Computed values

In2Al5Sb7 (R3m) by DFT (LDA) → directional harmonic mean hole mass ⟨1/mh*⟩⁻¹ 0.115 mₑ